Simulation summary

[r²SCAN] amorphous In-Ga-Zn oxide (In:Ga:Zn = 2:3:1), O atom (bonded to 2 Ga and 1 Zn; 2.88 Å from the defect) at an O vacancy (charge +2; the missing O was bonded to 1 In and 2 Ga; nearest metals In at 1.9 Å, Ga at 2.5 Å, Ga at 2.6 Å, Ga at 3.0 Å and Ga at 3.3 Å) (remark: such values missed their lab check; a learned potential made the glass): oxygen-17 quadrupolar coupling C_Q = 5.03 MHz, electric field gradient asymmetry parameter = 0.38
[r2SCAN+rVV10] Si dangling bond (three O back-bonds) near the interface of nitrided SiO2 on Si0.75Ge0.25(110), the Si0.75Ge0.25 being strained to Si, 6.1 Å into the amorphous SiO2 from interface 1, total charge 0, reaction: Si• + H2O → Si-OH + H (remark: one path at one site in one model; the bonds that change differ from those named; only one step of a longer route, starting from an intermediate; the products have a lower arrangement; not checked against measurements): reverse barrier = 0.71 eV
[DD-r2SCAN] cubic boron monoarsenide, chromium replacing boron (CrB), spin magnetic moments of 2 and 3 μB in charge states +1 and 0, respectively (remark: may be a broken-symmetry spin state; such barriers missed their lab check, and real ones can be far lower): Marcus electron-capture barrier, q = +1 = 2.18 eV, Marcus hole-capture barrier, q = 0 = 0.04 eV
[r2SCAN+rVV10] hydroxylated monoclinic HfO2(-111), with 2.3 terminal OH and 2.3 bridging OH per nm², surface Hf atom (bonded to 6 O and H, and to C of the adsorbate; 1.8 Å below the adsorbate-free surface's top heavy atom) beside intact adsorbed AlHMe2, coverage 0.76 per nm² (remark: a bond of the surface opens): Hf-O bond length (min) = 2.05 Å, max. Hf-O bond distance = 2.27 Å, r(Hf-H) = 2.32 Å, surface–adsorbate Hf–C bond length = 2.60 Å
[rev-vdW-DF2] O at a subsurface interstitial site of Si-terminated TaSi2(10-12), weakest-bound of 10 O_ads per cell (9.8 nm⁻²) taken to its lowest-energy O_sub site ≤ 2.15 Å deep, the rest remaining O_ads: O local vibrational mode (LVM) frequency, lowest of three, host frozen = 283 cm-1, middle of three vibrational eigenfrequencies with only the O atom free to move = 389 cm-1, vibrational wavenumber of O in the frozen host (highest of its three modes) = 764 cm-1
[rev-vdW-DF2] pristine Ta-terminated θ-TaN (0001) surface, ordered monolayer of the phosphonic acid C4H11O3P (R-PO(OH)2 → RPO3H* + ½ H2, R = butyl), 4.48 molecules/nm², 1 per cell (remark: this kind of calculation missed its lab check; such tilts were far too large): chain tilt with respect to the substrate normal = 39 degrees
[ωB97M-V/SMD//B3LYP-D4] the aqueous cleavage of the Si-H bond of Si(SiH3)(OH)2-H (a cluster model of silicon) by acid hydrolysis with H3O⁺, 3 further explicit waters, etchant at 1 mol/L, direct path with no adduct (remark: this method missed its lab check; probably too high, as the hydronium must stay beside the bond): electronic part (gas phase) of the Gibbs activation barrier at 25 °C = 35.2 kJ/mol, continuum solvation component of the Gibbs free energy barrier at 25 °C = 21.7 kJ/mol, vibrational zero-point term in the activation Gibbs energy at T = 25 °C = 2.2 kJ/mol, thermal enthalpy contribution to ΔG‡ at 25 °C = -3.4 kJ/mol, entropic contribution (−TΔS‡) to the Gibbs free energy of activation at 25 °C = 58.0 kJ/mol
[RPBE//rev-vdW-DF2] the reaction SiH3CH3* → SiH2CH3* + H* on Si-terminated tetragonal MoSi2(112) precovered with 4.0 N(CH3)2 per nm², 1.24 nm² cell (remark: the barrier may be too high, as the path starts above the reactants' lowest state; the saddle has no imaginary mode on a rigid slab; the barrier may be too low, as DFT didn't follow the whole path): activation energy of the reverse reaction from the separately adsorbed products = 1.53 eV, apparent activation energy relative to the gas-phase reactant = 2.04 eV
[DD-PBE0] interstitial H in a non-crystalline In-Ga-Zn mixed oxide (In:Ga:Zn = 4:2:3 by moles of metal), EF at CBM, ½H2 as reference state, 168-atom structure no. 2 (remark: a learned potential made the glass; not checked against measurements; includes a lasting rearrangement of the glass): ΔEf of OH adjacent to two trapped electrons at its lowest-energy site (q = -1) = -0.07 eV
[rev-vdW-DF2] H loss from SiH4* to give SiH3* and H* on the Si-terminated (110) facet of Mo3Si already carrying 8.9 Cl adatoms per nm², slab area 1.35 × 10⁻¹⁴ cm² per cell (remark: not checked against measurements; the layer rearranges into a higher form than its reference, and a lower one may exist): surface reaction energy ΔE, each adsorbate in its own cell = 0.55 eV
[r²SCAN] initially bare W(110), then modified (added H: 4.7 per nm²), recoil ejection of W from the surface, kick along the outward normal to the W atom, which has 10 W-W and 2 W-H bonds to the surface and lies 1.11 Å below the highest atom, 0.85 nm² cell at 0 K: mean length of its W–W bonds with the surface prior to the kick = 2.90 Å, ⟨d(W-H)⟩ to the surface before the kick = 1.96 Å, net atomic charge from Bader analysis of the W atom about to be kicked = 0.22 e, avg. Bader charge (bonded H neighbors, pre-kick) = -0.43 e, avg. Bader charge (bonded W neighbors, pre-kick) = 0.08 e
[optB88-vdW//rev-vdW-DF2] the reaction Rh(C2H4)2(Cp)* → Rh(cyclo[CCHCHCHCH])(C2H4)2* + H* on Rh(100) (remark: the same calculation in rev-vdW-DF2 missed its lab check; the barrier may be far too high, as the path may not begin at the reactant's lowest pose): apparent activation energy relative to the gas-phase reactant = -2.71 eV
[RPBE//rev-vdW-DF2] adlayer of CN on the Al-terminated (110) facet of ZrAl3 in the D0₂₃ structure, slab area 1.47 × 10⁻¹⁴ cm² per cell (remark: not checked against measurements; the surface itself rearranges; at best metastable in rev-vdW-DF2; lies above a mixture of thinner and denser layers in rev-vdW-DF2): coverage-dependent average formation energy per adsorbate, θ = 5.4 nm⁻², relative to CH4, NH3 and H2 in the gas phase = 2.74 eV
[HSE] Si on C's site near the interface of nitrided SiO2 on the polar faces of 4H-SiC, 5.8 Å into the 4H-SiC from interface 2, the C face, (000-1), of 4H-SiC against nitrided SiO2, at a site bonded to 4 Si, Fermi level at the VBM of 4H-SiC, against Si and graphite (remark: one site in one model; not checked against measurements): E_form(q = +2) = 4.29 eV, E_form(q = +1) = 4.05 eV, E_form(q = 0) = 4.38 eV
[ωB97X-D3(BJ)] the transition state of the gas-phase silylation IrCl3 + SiH2Cl2 → Ir(SiHCl2)Cl2 + HCl, triplet path, step 2 of 2: iridium–chlorine distance for the bond that the reaction cleaves = 2.42 Å, Mayer bond order of the reaction's scissile Ir–Cl bond = 0.68, hydrogen–silicon distance for the bond that the reaction cleaves = 2.39 Å, Mayer bond order of the reaction's scissile H–Si bond = 0.09, d(Ir–Si) for the bond formed by the reaction = 2.31 Å, Mayer bond index of the Ir-Si bond that the reaction creates = 0.94
[PBEsol on HSE06 geometries] 4H-carborundum, carbon-nitrogen pair (CSi–NC), 4H polytype, charge 0, spin 1/2, on the hexagonal site of C and the quasi-cubic site of Si, about Cs symmetry, nucleus: Si with 4 C at 1.88 to 1.94 Å, 3.05 Å from the atom with the most spin, mean of 2 alike (remark: the isotropic part lacks core polarization): A_iso(²⁹Si) = -20.8 MHz, anisotropic HF interaction constant b for ²⁹Si (defined by A∥ = a + 2b) = -1.96 MHz